We ran r2SCAN-D4//rev-vdW-DF2 on solid C2H9B3Cl2N4 (SMILES CN(C)B1NB(Cl)NB(Cl)N1) (molecular crystal, space group P-1, 4 formula units per primitive cell) (remark: the same calculation in rev-vdW-DF2 missed its lab check on differences between like compounds; melting and decomposition are ignored; a very soft mode may overstate the entropy and pressure) and found that its log₁₀[p_vap(25 °C)/Pa] is 0.4, its log₁₀[p_vap(50 °C)/Pa] is 1.6, its log₁₀[p_vap(100 °C)/Pa] is 3.5, its log₁₀[p_vap(150 °C)/Pa] is 4.9 and its equilibrium sublimation temperature at p = 1 Torr is 336 K.
We ran PBEsol (partly with r2SCAN force constants) + T-matrix and Boltzmann transport on iron in an interstitial position in wurtzite GaN (charge state +1, 3 unpaired electrons, free-carrier scattering neglected, defect concentration 1 × 10²⁰ cm⁻³) (remark: the same calculation in r2SCAN missed its lab check on dopants that give free carriers; the defect's scattering is probably a little low; leaves out scattering by the defect's spin or reorientation) and found that its κ_lat perpendicular to c at 300 K is 90.4 W m-1 K-1 and its lattice contribution to the thermal conductivity in the c direction at 300 K is 82.7 W m-1 K-1.
We ran one-shot HSE06 on r2SCAN+rVV10 orbitals and geometries on a free-standing (110) film of 6 cation layers cut from rutile (P42/mnm) TiO2 (2×1 cell, bare, doped with 1 Y for Ti and 1 interstitial H per 38 Å² cell, dopants in the second cation layer) (remark: not checked against measurements) and found that its solution energy (taking up bixbyite Y2O3 and H2O and giving off rutile TiO2) is 0.642 eV per Y.
When tungsten diffusion by exchange with a vacancy in hexagonal TaN in P-62m, no. 189 (on the Ta sublattice, in a pair with one Ta vacancy) is calculated with RPBE on r2SCAN geometries (remark: not checked against measurements; a lower path may be missing; activation energies built on it missed their lab check), the migration energy in the (001) plane is 4.21 eV, the upper bound on the migration barrier for three-dimensional diffusion is 5.41 eV and the peak energy of the highest impurity–vacancy exchange step, measured from the most strongly bound impurity–vacancy pair is 4.16 eV.